First-principles data

| formula | space group | system | functional | remark | enthalpy of formation [eV atom⁻¹] |
|---|---|---|---|---|---|
| Cs2Pb2Cl3Br3 | #115 | - | PBEsol | - | -1.46 |
| MoP | #194 | started as P63/mmc | PBEsol | - | -0.74 |
| YRu2Ge2 | #139 | - | PET-OMat-S (machine-learned potential) | - | -0.64 |
| Y2CaS4 | Fd-3m | - | PBEsol | doubtful: it includes the strain energy of another functional's geometry | -2.20 |
| KTlAl2H8 | #65 | - | PBEsol | - | -0.04 |
| MoSSe | #156 | - | PBE+D3(BJ) | - | -0.83 |
| In2SeS | #160 | - | PBE+D3(BJ) | - | -0.53 |
| FeCoNi | #107 | - | PBEsol | doubtful: it includes the strain energy of another functional's geometry | 0.08 |